Computed values

bilayer SnSe2 (antiparallel, midway between AbC AcB and AbC BaC), sites lettered from the bottom, anions in capitals, in an applied vertical field D/ε0, positive upward, atoms held fixed / rev-vdW-DF2 (remark: not checked against measurements) / energy relative to AbC AcB stacking at -2 V/nm: 25.36 meV per unit cell / energy relative to AbC AcB stacking at -1 V/nm: 25.64 meV per unit cell / energy relative to AbC AcB stacking at -0.4 V/nm: 25.79 meV per unit cell / energy relative to AbC AcB stacking at 0 V/nm: 25.88 meV per unit cell / energy relative to AbC AcB stacking at 0.4 V/nm: 25.97 meV per unit cell / energy relative to AbC AcB stacking at 1 V/nm: 26.08 meV per unit cell